Calculated properties

Formula; Symmetry; Theory; Result
NbAuAl; I4mm; r²SCAN; "imaginary dielectric function ε_2 (interband only) at 3 eV 15; imaginary dielectric function ε_2 (interband only) at 5 eV 12"
Al2Au4Y3; C2/m; r²SCAN; "⟨q_Bader⟩(Y) 1.78 e; ⟨q_Bader⟩(Au) -2.03 e; ⟨q_Bader⟩(Al) 1.39 e"
Ir4AgB3; Pmmm; r²SCAN; "Ir 5d PDOS per atom integrated over occupied states 7.9; occupied Ir 5d band center relative to the Fermi level -3.71 eV; Ag 4d PDOS per atom integrated over occupied states 9.8; occupied Ag 4d band center relative to the Fermi level -4.41 eV; B 2p PDOS per atom integrated over occupied states 2.5; occupied B 2p band center relative to the Fermi level -5.26 eV"
BiZnNi; P2_1/m; r²SCAN; "V_zz(Ni) 3.48 ×10²¹ V/m²; EFG asymmetry parameter η at the Ni site 0.06; Ni quadrupolar coupling constant C_Q (absolute value) 13.6 MHz; position of the highest-frequency peak in the nickel NQR spectrum 6.82 MHz; V_zz(Zn) 10.2 ×10²¹ V/m²; EFG asymmetry parameter η at the Zn site 0.05"